[PBEsol (partly with r2SCAN force constants) + T-matrix and Boltzmann transport] 3C-SiC, barium-on-silicon substitution (BaSi), defect charge +2, spin moment 4 μB, phonon-electron scattering not included (remark: the same calculation in r2SCAN missed its lab check on dopants that give free carriers; the defect's scattering is probably a little low; leaves out scattering by the defect's spin or reorientation; may not be converged in the phonon mesh; rough, as it's largely extrapolated to long waves): phonon thermal conductivity at room temperature and a defect density of 1 × 10²¹ cm⁻³ = 40.4 W/m-K
[r2SCAN + T-matrix and Boltzmann transport] cubic BN, fluorine-on-nitrogen substitution (FN), with 1 × 10²⁰ cm⁻³ of charge-neutral defects (remark: this method missed its lab check; rough, as a distortion around the defect is nearly unstable): lattice thermal conductivity κL at room temperature in the mass-only approximation for defect scattering = 764 W/m-K, phonon thermal conductivity at room temperature with defect-induced force-constant changes but no mass difference = 324 W/m-K
[PBEsol (partly with r2SCAN force constants) + T-matrix and Boltzmann transport] sapphire (Al2O3), zirconium-on-aluminum substitution (ZrAl), +1 charge state, 1 × 10²⁰ defects per cm³, excluding scattering by free carriers, isotropic average (remark: the same calculation in r2SCAN missed its lab check on dopants that give free carriers): lattice thermal conductivity κL at room temperature in the mass-only approximation for defect scattering = 29.8 W/m-K
[PBEsol (partly with r2SCAN force constants) + T-matrix and Boltzmann transport] diamond (C), zinc at a substitutional site (ZnC), defect charge +1, spin moment 3 μB, phonon-electron scattering not included (remark: the same calculation in r2SCAN missed its lab check on dopants that give free carriers; leaves out scattering by the defect's spin or reorientation; rough, as it's largely extrapolated to long waves; from a small supercell, whose images affect the defect strongly): phonon thermal conductivity at room temperature and a defect density of 1 × 10²¹ cm⁻³ = 167 W/m-K